First-principles data

According to r2SCAN, CFeLa2Zn (P4/mmm) has a R(450 nm) of 54 %, a R(550 nm) of 54 %, a R(633 nm) of 53 % and a R(650 nm) of 54 %.